Calculated properties

Calculations on orthorhombic CrVO2S2 (Cmmm, #65) with LAK yield a DOS within ~0.2 eV of EF of 0.230 states/eV per atom, a degree of spin polarisation around EF of 69.55 % and a largest local magnetic moment (spin contribution) of 2.708 μ_B.